Relaxed structures from a DFT study of Cd on Ga's site at the threading edge (a-type) dislocation in GaN (P63mc)

They can include metastable forms and reference structures, such as a clean host or a free molecule. Learned potentials proposed many of the starting structures, and made any amorphous part.

The defect in the dipole's cell (CdGa339N340, charge +1, net moment 2 μB), relaxed in r2SCAN:
680
Lattice="27.1075 0 -0.0001 1.6682 27.6389 -0.0003 0 0 10.3674" pbc="T T T"
Ga 22.819 0.213 0
Ga 26.224 0.367 0.001
Ga 2.525 0.547 0.001
Ga 5.92 0.696 0.001
Ga 9.281 0.689 0
Ga 0.729 3.098 -0.001
Ga 4.148 3.291 0
Ga 7.608 3.457 0.001
Ga 24.297 8.407 -0.001
Ga 27.409 8.527 0
Ga 3.333 8.74 0.001
Ga 19.635 11.174 -0.001
Ga 22.706 11.153 0
Ga 25.765 11.251 0.001
Ga 1.662 11.462 -0.001
Ga 21.175 13.913 0
Ga 24.217 13.967 0.002
Ga 3.071 14.458 -0.001
Ga 22.693 16.642 0.004
Ga 19.688 16.727 0.001
Ga 1.519 17.173 0.001
Ga 4.557 17.345 0.001
Ga 7.636 17.413 -0.001
Ga 10.716 17.374 -0.001
Ga 26.97 19.885 0.003
Ga 2.937 20.059 0.001
Ga 6.06 20.156 0
Ga 9.198 20.171 -0.001
Ga 22.791 25.09 -0.001
Ga 26.285 25.271 0.003
Ga 2.583 25.455 0
Ga 5.939 25.591 -0.001
Ga 21.217 19.233 0.139
N 18.029 8.439 1.947
N 21.16 8.381 1.948
N 24.298 8.413 1.948
N 27.413 8.538 1.947
N 14.934 8.581 1.946
N 3.341 8.756 1.94
N 11.918 8.795 1.937
N 6.16 9.161 1.895
N 9.108 9.186 1.891
N 19.64 11.192 1.94
N 22.705 11.168 1.94
N 16.605 11.331 1.941
N 25.757 11.268 1.941
N 1.654 11.479 1.94
N 13.612 11.539 1.939
N 4.585 11.789 1.927
N 10.682 11.822 1.925
N 7.631 11.928 1.922
N 21.18 13.941 1.932
N 24.205 13.991 1.934
N 18.173 14.074 1.935
N 27.193 14.205 1.937
N 15.193 14.295 1.938
N 3.052 14.476 1.936
N 12.219 14.523 1.934
N 6.093 14.635 1.934
N 9.175 14.649 1.933
N 22.687 16.694 1.923
N 19.715 16.795 1.928
N 25.647 16.91 1.931
N 16.76 17.047 1.937
N 1.507 17.189 1.941
N 13.768 17.253 1.937
N 4.549 17.356 1.94
N 7.634 17.419 1.94
N 10.721 17.384 1.939
N 21.259 19.565 1.937
N 24.072 19.573 1.903
N 18.392 19.783 1.933
N 26.992 19.895 1.942
N 15.392 19.978 1.936
N 2.946 20.065 1.943
N 12.317 20.111 1.942
N 6.062 20.156 1.944
N 9.197 20.172 1.944
N 24.958 22.495 1.941
N 17.332 22.605 1.95
N 28.233 22.699 1.947
N 19.455 0.152 1.966
N 22.811 0.166 1.971
N 16.062 0.298 1.965
N 26.222 0.33 1.964
N 2.523 0.515 1.964
N 12.667 0.494 1.964
N 5.919 0.678 1.969
N 9.279 0.672 1.969
N 17.822 2.921 1.962
N 21.136 2.875 1.961
N 24.46 2.925 1.963
N 0.73 3.068 1.963
N 14.464 3.065 1.963
N 4.147 3.261 1.968
N 11.061 3.266 1.968
N 7.607 3.454 1.982
N 19.519 5.626 1.956
N 22.774 5.62 1.956
N 16.255 5.71 1.958
N 26.052 5.694 1.959
N 2.274 5.85 1.964
N 12.942 5.874 1.963
N 5.693 6.121 1.977
N 9.531 6.149 1.975
N 20.515 22.459 1.976
N 4.374 22.834 1.952
N 14.081 22.782 1.95
N 7.614 22.9 1.952
N 10.847 22.882 1.952
N 22.801 25.003 1.99
N 19.327 25.161 1.968
N 26.287 25.23 1.968
N 2.585 25.425 1.96
N 15.919 25.372 1.958
N 12.568 25.545 1.959
N 5.938 25.57 1.96
N 9.254 25.615 1.961
Ga 19.471 2.008 2.59
Ga 22.801 2.021 2.592
Ga 16.113 2.139 2.59
Ga 26.176 2.165 2.593
Ga 2.474 2.348 2.596
Ga 12.725 2.332 2.594
Ga 5.904 2.529 2.599
Ga 9.306 2.526 2.598
Ga 21.144 4.718 2.59
Ga 17.869 4.764 2.59
Ga 24.426 4.765 2.592
Ga 0.641 4.898 2.594
Ga 14.562 4.9 2.591
Ga 4.034 5.088 2.6
Ga 11.181 5.098 2.598
Ga 7.603 5.309 2.637
Ga 16.435 7.547 2.592
Ga 19.577 7.465 2.592
Ga 22.738 7.458 2.592
Ga 25.895 7.528 2.593
Ga 1.908 7.668 2.595
Ga 13.338 7.693 2.592
Ga 4.932 7.873 2.594
Ga 10.334 7.897 2.591
Ga 21.165 10.213 2.592
Ga 24.258 10.246 2.593
Ga 18.083 10.275 2.592
Ga 15.042 10.422 2.591
Ga 27.323 10.373 2.594
Ga 3.223 10.593 2.592
Ga 12.05 10.636 2.589
Ga 6.14 10.955 2.593
Ga 9.134 10.975 2.592
Ga 19.641 13.017 2.59
Ga 22.704 12.99 2.591
Ga 25.757 13.094 2.592
Ga 16.619 13.168 2.589
Ga 1.649 13.317 2.59
Ga 13.636 13.384 2.588
Ga 4.613 13.603 2.593
Ga 10.667 13.635 2.591
Ga 7.638 13.729 2.592
Ga 21.172 15.749 2.588
Ga 24.223 15.801 2.59
Ga 18.166 15.904 2.585
Ga 27.211 16.034 2.59
Ga 15.201 16.139 2.587
Ga 3.075 16.304 2.592
Ga 12.211 16.352 2.589
Ga 6.108 16.454 2.592
Ga 9.171 16.469 2.591
Ga 22.653 18.494 2.582
Ga 19.76 18.63 2.579
Ga 25.629 18.717 2.593
Ga 16.831 18.892 2.585
Ga 1.471 19.023 2.593
Ga 13.819 19.091 2.587
Ga 4.53 19.185 2.591
Ga 7.635 19.247 2.59
Ga 10.743 19.214 2.589
Ga 18.884 21.575 2.558
Ga 26.709 21.711 2.591
Ga 15.653 21.803 2.57
Ga 2.795 21.89 2.587
Ga 12.437 21.942 2.584
Ga 6.013 21.987 2.587
Ga 9.226 22.004 2.587
Ga 20.996 24.212 2.616
Ga 24.617 24.31 2.599
Ga 17.558 24.427 2.574
Ga 28.047 24.521 2.59
Ga 14.201 24.613 2.583
Ga 4.297 24.665 2.589
Ga 7.606 24.735 2.589
Ga 10.895 24.718 2.587
Ga 22.796 26.896 2.592
Ga 19.392 27.013 2.579
Ga 26.221 27.069 2.592
Ga 15.99 27.206 2.588
Ga 2.527 27.256 2.592
Ga 5.919 27.41 2.592
Ga 12.608 27.386 2.59
Ga 9.266 27.459 2.592
Ga 7.641 8.43 2.718
Ga 23.784 21.235 2.727
N 21.145 4.735 4.549
N 17.87 4.783 4.549
N 24.426 4.785 4.549
N 16.439 7.546 4.537
N 19.578 7.467 4.539
N 22.738 7.462 4.54
N 25.893 7.53 4.538
N 1.9 7.663 4.534
N 13.349 7.685 4.532
N 4.914 7.857 4.525
N 10.357 7.877 4.522
N 7.645 8.147 4.513
N 21.165 10.206 4.534
N 24.265 10.237 4.534
N 18.077 10.262 4.533
N 15.033 10.403 4.533
N 27.335 10.358 4.534
N 3.238 10.574 4.531
N 12.038 10.615 4.529
N 6.159 10.91 4.51
N 9.12 10.932 4.508
N 19.633 12.999 4.527
N 22.711 12.976 4.528
N 16.603 13.144 4.529
N 25.775 13.075 4.529
N 1.669 13.295 4.531
N 13.619 13.359 4.53
N 4.632 13.576 4.524
N 10.651 13.608 4.523
N 7.64 13.705 4.52
N 21.172 15.723 4.519
N 24.246 15.775 4.52
N 18.148 15.874 4.521
N 27.225 16.017 4.529
N 15.19 16.116 4.529
N 3.089 16.282 4.531
N 12.199 16.329 4.529
N 6.114 16.437 4.529
N 9.167 16.451 4.528
N 22.698 18.431 4.493
N 19.738 18.567 4.5
N 25.61 18.717 4.523
N 16.841 18.873 4.527
N 1.466 19.007 4.536
N 13.82 19.073 4.533
N 4.529 19.173 4.536
N 7.634 19.238 4.536
N 10.742 19.202 4.535
N 18.91 21.577 4.544
N 15.66 21.8 4.537
N 2.783 21.893 4.546
N 12.44 21.942 4.543
N 6.009 21.991 4.544
N 9.226 22.007 4.543
N 17.557 24.458 4.548
N 14.2 24.633 4.549
N 10.893 24.734 4.55
N 19.387 27.062 4.548
N 19.47 2.034 4.556
N 22.805 2.046 4.556
N 16.109 2.176 4.553
N 26.18 2.199 4.554
N 2.477 2.385 4.558
N 12.72 2.368 4.558
N 5.907 2.557 4.568
N 9.303 2.553 4.568
N 0.64 4.925 4.551
N 14.564 4.925 4.551
N 4.035 5.122 4.562
N 11.18 5.13 4.561
N 7.606 5.326 4.596
N 23.525 21.326 4.552
N 26.662 21.713 4.551
N 21 24.245 4.584
N 24.62 24.326 4.566
N 28.043 24.54 4.555
N 4.295 24.685 4.552
N 7.605 24.752 4.55
N 22.797 26.918 4.565
N 26.224 27.102 4.557
N 15.986 27.242 4.554
N 2.529 27.29 4.555
N 5.921 27.438 4.557
N 12.604 27.413 4.556
N 9.265 27.482 4.557
Ga 19.451 0.183 5.186
Ga 22.811 0.196 5.184
Ga 16.054 0.338 5.184
Ga 26.222 0.365 5.185
Ga 2.525 0.548 5.185
Ga 12.665 0.524 5.183
Ga 5.92 0.697 5.184
Ga 9.28 0.69 5.184
Ga 17.821 2.943 5.181
Ga 21.136 2.895 5.182
Ga 24.46 2.949 5.182
Ga 0.728 3.097 5.183
Ga 14.464 3.093 5.181
Ga 4.147 3.291 5.184
Ga 11.061 3.294 5.182
Ga 7.608 3.458 5.185
Ga 19.522 5.633 5.18
Ga 22.772 5.629 5.18
Ga 16.261 5.718 5.178
Ga 26.046 5.704 5.179
Ga 2.265 5.859 5.177
Ga 12.951 5.88 5.174
Ga 5.695 6.133 5.175
Ga 9.528 6.162 5.172
Ga 18.031 8.431 5.181
Ga 21.159 8.376 5.182
Ga 24.296 8.407 5.182
Ga 27.408 8.526 5.183
Ga 14.942 8.566 5.182
Ga 3.333 8.739 5.184
Ga 11.93 8.778 5.182
Ga 6.191 9.115 5.17
Ga 9.083 9.141 5.167
Ga 19.635 11.177 5.183
Ga 22.706 11.154 5.184
Ga 25.765 11.25 5.184
Ga 16.597 11.312 5.181
Ga 1.663 11.46 5.183
Ga 13.607 11.52 5.18
Ga 4.604 11.766 5.18
Ga 10.668 11.8 5.179
Ga 7.634 11.912 5.179
Ga 21.175 13.917 5.184
Ga 18.158 14.05 5.182
Ga 24.218 13.965 5.185
Ga 27.21 14.186 5.183
Ga 15.18 14.276 5.179
Ga 3.072 14.456 5.183
Ga 12.205 14.504 5.181
Ga 6.103 14.623 5.182
Ga 9.171 14.638 5.182
Ga 22.699 16.643 5.185
Ga 19.697 16.745 5.185
Ga 25.659 16.899 5.183
Ga 16.75 17.032 5.18
Ga 1.522 17.171 5.184
Ga 13.76 17.237 5.182
Ga 4.559 17.345 5.184
Ga 7.637 17.412 5.183
Ga 10.718 17.374 5.183
Ga 24.038 19.596 5.182
Ga 18.418 19.768 5.19
Ga 26.982 19.883 5.183
Ga 15.405 19.967 5.183
Ga 2.943 20.059 5.185
Ga 12.324 20.105 5.182
Ga 6.063 20.156 5.184
Ga 9.2 20.171 5.183
Ga 24.907 22.494 5.181
Ga 17.325 22.624 5.187
Ga 28.219 22.709 5.181
Ga 4.372 22.847 5.182
Ga 14.089 22.791 5.18
Ga 7.616 22.911 5.182
Ga 10.851 22.891 5.181
Ga 22.809 25.046 5.202
Ga 19.287 25.241 5.197
Ga 26.288 25.267 5.188
Ga 15.915 25.402 5.183
Ga 2.585 25.456 5.184
Ga 5.94 25.592 5.183
Ga 9.256 25.632 5.182
Ga 12.569 25.564 5.181
Ga 21.256 19.251 5.327
Ga 20.426 22.552 5.33
N 16.054 0.314 7.147
N 26.221 0.33 7.148
N 2.523 0.515 7.148
N 12.664 0.497 7.148
N 17.821 2.924 7.145
N 21.136 2.877 7.145
N 24.461 2.926 7.145
N 0.73 3.068 7.146
N 14.46 3.071 7.146
N 19.52 5.627 7.14
N 22.774 5.62 7.14
N 16.254 5.711 7.142
N 26.052 5.694 7.142
N 2.274 5.85 7.148
N 12.94 5.876 7.147
N 18.029 8.439 7.131
N 21.16 8.381 7.131
N 24.299 8.413 7.131
N 27.413 8.538 7.13
N 14.934 8.581 7.129
N 3.341 8.756 7.123
N 11.917 8.796 7.12
N 6.16 9.161 7.079
N 9.108 9.187 7.075
N 19.64 11.191 7.123
N 22.705 11.167 7.124
N 16.604 11.33 7.124
N 25.758 11.267 7.124
N 1.654 11.48 7.124
N 13.612 11.54 7.122
N 4.585 11.789 7.111
N 10.682 11.822 7.108
N 7.631 11.928 7.106
N 21.179 13.937 7.115
N 24.207 13.987 7.117
N 18.172 14.072 7.118
N 27.192 14.206 7.122
N 15.193 14.295 7.121
N 3.052 14.477 7.12
N 12.219 14.523 7.118
N 6.093 14.635 7.118
N 9.174 14.649 7.117
N 22.69 16.68 7.104
N 19.712 16.788 7.11
N 25.646 16.914 7.118
N 16.76 17.048 7.118
N 1.507 17.19 7.124
N 13.768 17.254 7.121
N 4.549 17.356 7.124
N 7.634 17.419 7.123
N 10.721 17.384 7.122
N 21.265 19.533 7.123
N 24.063 19.575 7.104
N 18.396 19.785 7.107
N 26.989 19.895 7.124
N 15.393 19.981 7.122
N 2.945 20.064 7.127
N 12.318 20.111 7.126
N 6.062 20.156 7.128
N 9.197 20.172 7.128
N 24.941 22.491 7.142
N 17.321 22.61 7.131
N 28.225 22.696 7.136
N 4.371 22.834 7.136
N 14.079 22.782 7.134
N 7.613 22.9 7.136
N 10.845 22.882 7.135
N 19.291 25.21 7.147
N 2.584 25.424 7.144
N 15.913 25.377 7.144
N 12.566 25.546 7.143
N 5.937 25.57 7.144
N 9.253 25.615 7.144
N 19.452 0.157 7.154
N 22.812 0.169 7.151
N 5.918 0.678 7.153
N 9.278 0.673 7.153
N 4.147 3.261 7.152
N 11.059 3.268 7.152
N 7.606 3.454 7.166
N 5.693 6.121 7.16
N 9.53 6.149 7.159
N 20.541 22.464 7.171
N 22.815 25.014 7.159
N 26.288 25.229 7.152
Ga 19.471 2.012 7.775
Ga 22.803 2.023 7.775
Ga 16.109 2.148 7.777
Ga 26.177 2.165 7.777
Ga 2.474 2.348 7.78
Ga 12.723 2.334 7.778
Ga 5.904 2.529 7.783
Ga 9.306 2.527 7.782
Ga 21.144 4.72 7.775
Ga 17.869 4.766 7.774
Ga 24.426 4.766 7.775
Ga 0.642 4.898 7.777
Ga 14.56 4.903 7.775
Ga 4.034 5.088 7.784
Ga 11.18 5.099 7.782
Ga 7.603 5.309 7.821
Ga 16.434 7.548 7.776
Ga 19.577 7.466 7.775
Ga 22.738 7.458 7.776
Ga 25.896 7.528 7.777
Ga 1.908 7.668 7.778
Ga 13.337 7.694 7.776
Ga 4.931 7.873 7.778
Ga 10.334 7.897 7.775
Ga 21.165 10.213 7.776
Ga 24.259 10.245 7.777
Ga 18.082 10.275 7.776
Ga 15.041 10.422 7.775
Ga 27.324 10.373 7.778
Ga 3.223 10.593 7.776
Ga 12.049 10.636 7.773
Ga 6.14 10.955 7.777
Ga 9.134 10.975 7.776
Ga 19.64 13.015 7.773
Ga 22.704 12.988 7.775
Ga 25.758 13.093 7.776
Ga 16.618 13.167 7.772
Ga 1.648 13.318 7.774
Ga 13.636 13.384 7.771
Ga 4.613 13.604 7.776
Ga 10.667 13.636 7.775
Ga 7.638 13.729 7.776
Ga 21.171 15.745 7.77
Ga 24.226 15.796 7.774
Ga 18.163 15.901 7.767
Ga 27.21 16.037 7.774
Ga 15.201 16.14 7.77
Ga 3.074 16.304 7.776
Ga 12.211 16.352 7.774
Ga 6.108 16.455 7.776
Ga 9.171 16.469 7.775
Ga 22.653 18.474 7.769
Ga 19.759 18.624 7.761
Ga 25.624 18.725 7.779
Ga 16.834 18.894 7.77
Ga 1.468 19.024 7.776
Ga 13.82 19.091 7.772
Ga 4.529 19.185 7.775
Ga 7.635 19.247 7.774
Ga 10.743 19.214 7.773
Ga 18.899 21.579 7.775
Ga 26.689 21.707 7.773
Ga 15.654 21.806 7.77
Ga 2.789 21.89 7.771
Ga 12.436 21.942 7.769
Ga 6.011 21.987 7.771
Ga 9.225 22.004 7.771
Ga 20.978 24.237 7.786
Ga 24.613 24.315 7.783
Ga 17.557 24.431 7.77
Ga 28.045 24.52 7.774
Ga 14.2 24.614 7.77
Ga 4.296 24.665 7.773
Ga 7.605 24.735 7.773
Ga 10.894 24.718 7.772
Ga 22.798 26.9 7.779
Ga 19.38 27.032 7.786
Ga 26.22 27.07 7.775
Ga 15.988 27.21 7.774
Ga 2.527 27.255 7.776
Ga 5.919 27.409 7.776
Ga 12.607 27.387 7.774
Ga 9.265 27.459 7.776
Ga 7.641 8.43 7.902
Ga 23.683 21.257 7.858
N 19.469 2.041 9.74
N 22.813 2.06 9.739
N 16.109 2.172 9.74
N 26.182 2.201 9.738
N 2.478 2.385 9.742
N 12.721 2.365 9.742
N 21.146 4.738 9.732
N 17.869 4.783 9.733
N 24.429 4.79 9.733
N 0.641 4.926 9.735
N 14.564 4.923 9.735
N 4.036 5.122 9.746
N 11.18 5.129 9.745
N 16.439 7.545 9.721
N 19.578 7.467 9.723
N 22.739 7.463 9.723
N 25.894 7.532 9.722
N 1.9 7.664 9.718
N 13.349 7.684 9.716
N 4.914 7.857 9.709
N 10.356 7.876 9.705
N 7.644 8.147 9.697
N 21.166 10.205 9.718
N 24.265 10.237 9.718
N 18.076 10.261 9.717
N 15.031 10.401 9.716
N 27.335 10.359 9.717
N 3.237 10.575 9.715
N 12.037 10.613 9.713
N 6.158 10.91 9.694
N 9.119 10.931 9.692
N 19.632 12.996 9.711
N 22.711 12.974 9.712
N 16.6 13.139 9.712
N 25.774 13.077 9.713
N 1.667 13.298 9.715
N 13.616 13.356 9.713
N 4.631 13.577 9.708
N 10.65 13.608 9.706
N 7.639 13.705 9.704
N 21.171 15.717 9.702
N 24.241 15.778 9.705
N 18.139 15.861 9.704
N 27.217 16.025 9.713
N 15.181 16.106 9.712
N 3.085 16.284 9.715
N 12.196 16.328 9.713
N 6.112 16.437 9.713
N 9.165 16.451 9.712
N 22.678 18.431 9.682
N 19.712 18.536 9.683
N 25.586 18.736 9.709
N 16.815 18.844 9.709
N 1.455 19.01 9.72
N 13.812 19.071 9.717
N 4.525 19.174 9.72
N 7.632 19.239 9.719
N 10.739 19.203 9.719
N 23.417 21.366 9.723
N 18.846 21.49 9.701
N 26.629 21.711 9.734
N 15.66 21.801 9.731
N 2.772 21.893 9.73
N 12.438 21.943 9.727
N 6.005 21.991 9.728
N 9.224 22.008 9.727
N 17.582 24.447 9.739
N 21.072 24.384 9.711
N 28.039 24.54 9.738
N 14.205 24.633 9.734
N 4.293 24.685 9.735
N 10.895 24.734 9.734
N 7.605 24.751 9.734
N 22.822 26.965 9.75
N 26.227 27.107 9.741
N 15.989 27.236 9.739
N 2.529 27.289 9.739
N 5.921 27.437 9.741
N 12.605 27.412 9.74
N 9.265 27.482 9.741
N 5.907 2.557 9.752
N 9.303 2.552 9.752
N 7.606 5.326 9.78
N 24.614 24.341 9.752
N 19.387 27.052 9.75
Cd 21.065 22.174 10.188
Ga 19.451 0.184 10.361
Ga 16.064 0.325 10.366
Ga 12.669 0.519 10.366
Ga 17.82 2.943 10.364
Ga 21.137 2.897 10.364
Ga 24.464 2.955 10.366
Ga 14.465 3.09 10.365
Ga 11.062 3.292 10.366
Ga 19.521 5.633 10.363
Ga 22.773 5.63 10.364
Ga 16.26 5.717 10.362
Ga 26.048 5.706 10.363
Ga 2.266 5.86 10.361
Ga 12.951 5.878 10.358
Ga 5.696 6.133 10.358
Ga 9.528 6.161 10.356
Ga 18.031 8.43 10.365
Ga 21.16 8.375 10.366
Ga 14.941 8.565 10.365
Ga 11.929 8.776 10.366
Ga 6.191 9.116 10.354
Ga 9.083 9.14 10.351
Ga 16.596 11.309 10.365
Ga 13.606 11.518 10.364
Ga 4.604 11.767 10.364
Ga 10.667 11.8 10.362
Ga 7.633 11.912 10.363
Ga 18.154 14.042 10.366
Ga 27.207 14.19 10.366
Ga 15.176 14.27 10.363
Ga 12.204 14.504 10.364
Ga 6.102 14.624 10.366
Ga 9.17 14.638 10.365
Ga 25.65 16.908 10.365
Ga 16.741 17.019 10.363
Ga 13.757 17.236 10.364
Ga 24.004 19.612 10.356
Ga 18.388 19.754 10.357
Ga 15.401 19.968 10.361
Ga 12.321 20.106 10.366
Ga 24.882 22.508 10.353
Ga 17.393 22.597 10.351
Ga 28.204 22.709 10.36
Ga 4.366 22.847 10.365
Ga 14.096 22.79 10.361
Ga 7.614 22.91 10.365
Ga 10.851 22.891 10.364
Ga 19.369 25.173 10.358
Ga 15.937 25.388 10.361
Ga 9.256 25.632 10.366
Ga 12.573 25.562 10.364
